First-principles data

## MgY2SiO6 (space group R-3)
PBE0 results
GH: 80.40 GPa
isotropic Young's modulus in the Voigt–Reuss–Hill (VRH) scheme: 209.5 GPa
single-crystal elastic constant C11: 330.2 GPa
single-crystal elastic constant C12: 128.6 GPa
single-crystal elastic constant C13: 80.99 GPa
single-crystal elastic constant C33: 355.6 GPa

## trigonal YGaSe3 (yttrium gallium selenide) (space group #156)
rev-vdW-DF2 results
GH: 18.78 GPa
isotropic Young's modulus in the Voigt–Reuss–Hill (VRH) scheme: 47.54 GPa
single-crystal elastic constant C11: 79.62 GPa
single-crystal elastic constant C12: 27.67 GPa
single-crystal elastic constant C13: 16.87 GPa

## orthorhombic ordered In0.25Al0.75P0.75Sb0.25 (space group #38)
GGA-PBEsol results
GH: 34.07 GPa
isotropic Young's modulus in the Voigt–Reuss–Hill (VRH) scheme: 87.81 GPa
isotropic Poisson ratio (VRH): 0.289
empirically predicted hardness HV: 5.145 GPa
longitudinal wave velocity of the polycrystalline aggregate: 5.628 km s⁻¹
polycrystalline transverse sound velocity: 3.068 km s⁻¹

## orthorhombic Zr3GeO8 (space group #47)
rigid-ion Morse (force field) results
GH: 110.9 GPa
isotropic Young's modulus in the Voigt–Reuss–Hill (VRH) scheme: 292.4 GPa
isotropic Poisson ratio (VRH): 0.318
longitudinal wave velocity of the polycrystalline aggregate: 8.729 km s⁻¹
polycrystalline transverse sound velocity: 4.509 km s⁻¹
ΘD (elastic): 655.9 K

## trigonal CaMg2P2 (calcium magnesium phosphide) (space group #164)
PET-OMat-S (machine-learned potential) results
GH: 40.38 GPa
isotropic Young's modulus in the Voigt–Reuss–Hill (VRH) scheme: 97.86 GPa
single-crystal elastic constant C11: 115.5 GPa
single-crystal elastic constant C12: 38.08 GPa
single-crystal elastic constant C13: 27.87 GPa
single-crystal elastic constant C33: 94.57 GPa

## W3MoAl2C2 (space group P3m1)
PET-OMAD-S (machine-learned potential) results
GH: 74.68 GPa
isotropic Young's modulus in the Voigt–Reuss–Hill (VRH) scheme: 195.6 GPa
single-crystal elastic constant C11: 216.3 GPa
single-crystal elastic constant C12: 101.4 GPa
single-crystal elastic constant C13: 174.6 GPa
single-crystal elastic constant C33: 336.4 GPa

## hexagonal Re9CN2 (space group #189)
PET-OMAD-S (machine-learned potential) results
GH: 200.0 GPa
isotropic Young's modulus in the Voigt–Reuss–Hill (VRH) scheme: 511.3 GPa
frequency of the highest optical mode at Γ in the computed cell: 667.4 cm⁻¹
energy relative to the composition-weighted average of Re3N and Re3C in their P-6m2 forms: -11.03 meV atom⁻¹
isotropic Poisson ratio (VRH): 0.278
longitudinal wave velocity of the polycrystalline aggregate: 5.764 km s⁻¹

## tetragonal ordered In0.75Al0.25As (space group #121)
PET-OMAD-S (machine-learned potential) results
GH: 26.43 GPa
isotropic Young's modulus in the Voigt–Reuss–Hill (VRH) scheme: 68.57 GPa
single-crystal elastic constant C11: 79.18 GPa
single-crystal elastic constant C12: 45.11 GPa
single-crystal elastic constant C13: 44.87 GPa
single-crystal elastic constant C33: 78.73 GPa